{"compound": "SiO2 (amorphous, OH surface density 4.1/nm²)", "system": "etch step (*O)3SiF + HCl(g) + NH3(g) → (*O)2SiClF + *OH + NH3(g) (HCl breaking the Si-O back bond, with NH3 as the proton's relay), 1.45 nm² slab cell, reaction at the Si with starting bonds of 1.58 Å to F and 1.60, 1.61 and 1.63 Å to O, of which the 1.63 Å one is cleaved", "method": "rev-vdW-DF2//r²SCAN+rVV10", "remark": "not checked against measurements; a proton is already shared or passed in the adsorbed state; one patch of a glass that a learned potential made; one site of one small amorphous model; the reference surface relaxed to a lower form; the surface is metastable, as it has a lower form", "co-adsorption energy of both molecules before reaction (negative if bound) [eV]": -1.70}